DFT results

When a C atom (in a molecule with no bond to the surface; bonded to 3 H and C; one of 3 alike) of intact adsorbed (3-aminopropyl)triethoxysilane on (101) face of alpha-cristobalite SiO2 with 2.4 O-bound trimethylsilyl groups and 2.4 OH groups per square nanometre (coverage 0.61 per nm²) is calculated with r2SCAN+rVV10 (remark: one of several forms of this termination), the bond length C-H is 1.09 Å, the bond length C-C is 1.51 Å and the height above the adsorbate-free surface's top heavy atom is 3.1 Å.
When a C atom (bonded to H and 2 C) of intact adsorbed hexafluoroacetylacetone (enol) on bare Al(111) slab (coverage 0.91 per nm²) is calculated with r2SCAN+rVV10, the bond length C-H is 1.08 Å, the shortest bond length C-C is 1.34 Å, the longest bond length C-C is 1.48 Å and the height above the adsorbate-free surface's top heavy atom is 3.2 Å.
When a C atom (in C2H5; bonded to 3 H and C; 2.7 Å above the adsorbate-free surface's top heavy atom) of reacted AlEt3 (split into C2H5Al (on Ga and N) and 2 × C2H5 (on Ga)) on bare, unpassivated (10-10) GaN (coverage 1.01 per nm²) is calculated with r2SCAN+rVV10 (remark: other products may be lower), the bond length C-H is 1.09 Å and the bond length C-C is 1.53 Å.
We ran r2SCAN+rVV10 on a C atom (in CH3; bonded to 3 H, and to Ge of the surface) of the adsorbed product of the step AlMe2(OiPr) → AlMe(OiPr)* + Me* on bare Ge(100) p(2×2) surface with tilted dimers (coverage 0.78 per nm²) (remark: the product may have lower forms) and found that its bond length C-H is 1.09 Å, its bond length C-Ge (to the surface) is 1.97 Å and its height above the adsorbate-free surface's top heavy atom is 1.4 Å.
When a C atom (bonded to 3 H and C; one of 4 alike) of intact adsorbed SiH2(NEt2)2 on clean (-111) face of ZrO2 in the monoclinic phase (coverage 0.75 per nm²) is calculated with r2SCAN+rVV10, the bond length C-H is 1.09 Å, the bond length C-C is 1.53 Å and the height above the adsorbate-free surface's top heavy atom is 2.5 Å.
When a C atom (bonded to H and 2 C; one of 5 alike) of intact adsorbed aniline on bare, unpassivated (101) surface of the anatase polymorph of TiO2 (coverage 0.86 per nm²) is calculated with r2SCAN+rVV10, the bond length C-H is 1.08 Å, the bond length C-C is 1.39 Å and the height above the adsorbate-free surface's top heavy atom is 2.6 Å.
When a C atom (bonded to H, 2 C and Hf) of intact adsorbed HfCp(NMe2)3 on bare CoSi2(111) slab whose topmost trilayer is Si–Co–Si (coverage 0.91 per nm²) is calculated with r2SCAN+rVV10 (remark: partly dissociated, with a bond stretched by over 18%), the bond length C-H is 1.09 Å, the bond length C-C is 1.46 Å, the bond length C-Hf is 2.42 Å and the height above the adsorbate-free surface's top heavy atom is 4.2 Å.
When a C atom (in C4H10O2Si; bonded to 2 H, O and C; one of 2 alike) of the adsorbed product of the step O-H* + O-Si(OEt)3* → (O)2Si(OEt)2* + EtOH (earlier: Si(OEt)4 binds at O-H and loses OEt as EtOH) on hydroxylated α-Al2O3(0001), with 15.3 bridging OH per nm² (coverage 0.73 per nm²) is calculated with r2SCAN+rVV10 (remark: the product may have lower forms), the bond length C-H is 1.10 Å, the bond length C-O is 1.44 Å, the bond length C-C is 1.51 Å and the height above the adsorbate-free surface's top heavy atom is 3.0 Å.
We ran r2SCAN+rVV10 on a C atom (bonded to H and 2 C, and to Ni of the surface) of intact adsorbed RuCp2 on clean NiSi(010) surface (indexed in Pnma with b as the shortest axis) (coverage 0.89 per nm²) (remark: the thin slab distorts; the surface is metastable, as it has a lower form; partly dissociated, with a bond stretched by over 18%) and found that its bond length C-H is 1.08 Å, its shortest bond length C-C is 1.40 Å, its longest bond length C-C is 1.44 Å, its bond length C-Ni (to the surface) is 2.36 Å and its height above the adsorbate-free surface's top heavy atom is 2.4 Å.
We ran r2SCAN+rVV10 on a C atom (in C2H6N; bonded to 3 H and N; one of 2 alike) of reacted W(NtBu)2(NMe2)2 (split into C10H24N3W (on Mo) and C2H6N (on Mo)) on bare Mo(110) slab (coverage 0.65 per nm²) (remark: other products may be lower) and found that its bond length C-H is 1.10 Å, its bond length C-N is 1.47 Å and its height above the adsorbate-free surface's top heavy atom is 2.7 Å.
When a C atom (in C7H9Mn; bonded to H, 2 C and Mn; one of 4 alike) of the adsorbed product of the step Si-H* + Mn(EtCp)2 → Si-Mn(EtCp)* + EtCpH on Si(100)-(2×1):H with H–Si–Si–H dimers (coverage 0.85 per nm²) is calculated with r2SCAN+rVV10 (remark: the product may have lower forms), the bond length C-H is 1.08 Å, the bond length C-C is 1.42 Å, the bond length C-Mn is 2.32 Å and the height above the adsorbate-free surface's top heavy atom is 4.5 Å.
We ran r2SCAN+rVV10 on a C atom (in C7H11HfN; bonded to 3 H and N; one of 2 alike) of the adsorbed product of the step O-H* + O-Hf(C5H5)(NMe2)2* → (O)2Hf(C5H5)(NMe2)* + HNMe2 (earlier: HfCp(NMe2)3 binds at O-H and loses NMe2 as HNMe2) on hydroxylated hexagonal La2O3(0001), with 10.0 OH per nm² (coverage 0.83 per nm²) (remark: one of several forms of this termination; the surface is metastable, as it has a lower form; the product may have lower forms) and found that its bond length C-H is 1.10 Å, its bond length C-N is 1.46 Å and its height above the adsorbate-free surface's top heavy atom is 2.5 Å.
We ran r2SCAN+rVV10 on a C atom (in C3H9Si; bonded to 3 H and Si; one of 3 alike) of reacted SiMe3Cl (split into C3H9Si (on O) and Cl (on Pt)) on Pt(111)-(2×2)-O (θ = 1/4, fcc sites) (coverage 0.94 per nm²) (remark: other products may be lower) and found that its bond length C-H is 1.09 Å, its bond length C-Si is 1.85 Å and its height above the adsorbate-free surface's top heavy atom is 2.5 Å.
We ran r2SCAN+rVV10 on a C atom (bonded to H and 2 C) of intact adsorbed hexafluoroacetylacetone (enol) on fluorinated wurtzite ZnO(10-10), with 11.9 F per nm² (coverage 0.75 per nm²) (remark: the surface is metastable, as it has a lower form; at best metastable, as a reacted form is lower; a bond of the surface opens) and found that its bond length C-H is 1.08 Å, its shortest bond length C-C is 1.38 Å, its longest bond length C-C is 1.40 Å and its height above the adsorbate-free surface's top heavy atom is 2.2 Å.
When a C atom (bonded to H, 2 C and Co; one of 4 alike) of intact adsorbed CoCp2 on distorted form of the adsorbate-free c-TaN(100) surface (coverage 0.65 per nm²) is calculated with r2SCAN+rVV10 (remark: the thin slab distorts; the surface is metastable, as it has a lower form; partly dissociated, with a bond stretched by over 18%), the bond length C-H is 1.08 Å, the shortest bond length C-C is 1.41 Å, the longest bond length C-C is 1.46 Å, the bond length C-Co is 2.33 Å and the height above the adsorbate-free surface's top heavy atom is 2.3 Å.
We ran r2SCAN+rVV10 on a C atom (bonded to 2 H, O and C) of intact adsorbed EtOH on bare β-Ga2O3(010) (coverage 0.73 per nm²) (remark: the surface is metastable, as it has a lower form) and found that its bond length C-H is 1.09 Å, its bond length C-O is 1.45 Å, its bond length C-C is 1.51 Å and its height above the adsorbate-free surface's top heavy atom is 2.5 Å.
When a C atom (bonded to 3 H and C; one of 6 alike) of intact adsorbed Ti(OiPr)4 on clean C54 TiSi2(001) surface (coverage 0.64 per nm²) is calculated with r2SCAN+rVV10 (remark: the thin slab distorts; the surface is metastable, as it has a lower form), the bond length C-H is 1.09 Å, the bond length C-C is 1.51 Å and the height above the adsorbate-free surface's top heavy atom is 4.2 Å.